Calculated properties

1. Y5ScAs3Te3 (space group Cm): WC (remark: doubtful: it includes the strain energy of another functional's geometry) mixing energy relative to Sc2AsTe and Y2AsTe in the R-3m structure 6.527 meV atom⁻¹
2. YScAsTe (space group Cm): WC (remark: doubtful: it includes the strain energy of another functional's geometry) mixing energy relative to Sc2AsTe and Y2AsTe in the R-3m structure 11.38 meV atom⁻¹